{"compound": "N4SiSr2Zn2", "space_group": "P2_1/c", "method": "r2SCAN", "mass per unit volume [g/cc]": 4.79, "signed distance to the hull of all other phases (positive above) [meV/atom]": 59, "cohesive energy of the solid [eV atom⁻¹]": 4.17}
{"compound": "N5NbWZr", "space_group": "Pnma", "method": "r2SCAN", "E_f [eV atom⁻¹]": -1.1}
{"compound": "Fe2IrNi2", "space_group": "I4/mmm", "method": "PET-OMat, harmonic, on a structure that the potential relaxed and DFT didn't", "MLIP-predicted lowest ω_opt(Γ) (< 0 if imaginary) [1/cm]": 121, "highest Γ-point phonon frequency without LO-TO splitting (machine-learning potential) [1/cm]": 266, "lowest cell-doubling zone-boundary phonon frequency (MLIP, imaginary modes shown as negative) [1/cm]": -66, "MLIP minimum phonon frequency ω_min (negative if imaginary, otherwise 0) [1/cm]": -66, "phonon ω_max (MLIP) [1/cm]": 285}
{"compound": "As2CoPdSr", "space_group": "I-4m2", "system": "double counting: fixed, bands: r2scan, kelvin: 600", "method": "r²SCAN+DMFT at 600 K with a fixed double counting, paramagnetic", "paramagnetic DMFT band gap [eV]": 0.0, "largest screened local moment along one axis from paramagnetic DMFT [μ_B]": 0.81, "largest single-axis instantaneous local moment from dynamical mean-field theory [μ_B]": 1.59}
{"compound": "MnNiAs", "space_group": "P63mc", "method": "r2SCAN", "mass per unit volume [g/cc]": 7.37, "signed distance to the hull of all other phases (positive above) [meV/atom]": 61, "cohesive energy of the solid [eV atom⁻¹]": 3.94, "N(EF) [per eV per atom]": 0.35}
{"compound": "FeCo", "space_group": "P63/mmc", "method": "r2SCAN", "E_f [eV atom⁻¹]": 0.1}
{"compound": "C5Ca2Co5LuY2", "space_group": "P4_2/mmc", "method": "r2SCAN", "energy by which FM order is favored over the best competing order [meV per magnetic atom]": -62}
{"compound": "Mg5O3", "space_group": "P4/nmm", "method": "r2SCAN", "E_f [eV atom⁻¹]": -2.2}
{"compound": "O7STe2", "space_group": "Pmn2_1", "system": "NM calculation", "method": "r²SCAN+rVV10", "E_f [eV atom⁻¹]": -1.3}
{"compound": "Al3NiO6", "space_group": "R3", "method": "r²SCAN+U", "remark": "the magnetic order is undecided", "net spin moment [μB per atom]": 0.0}
{"compound": "Mg3MoO6", "space_group": "P-1", "system": "NM calculation", "method": "r²SCAN+U", "computed direct band gap [eV]": 0.97}
{"compound": "MgSe", "space_group": "P4/nmm", "method": "r2SCAN", "volume [Å³/atom]": 25}
{"compound": "Mg2N4SiZn2", "space_group": "Pbca", "system": "NM calculation", "method": "r2SCAN", "E_f [eV atom⁻¹]": -0.8}
{"compound": "O4RuTi", "space_group": "I4_1/a", "method": "HSE06", "computed direct band gap [eV]": 1.83}
{"compound": "F2NReSeY", "space_group": "P-1", "method": "r²SCAN+rVV10", "volume [Å³/atom]": 16}
{"compound": "CrGa2", "space_group": "P4/mmm", "method": "r2SCAN", "volume [Å³/atom]": 16}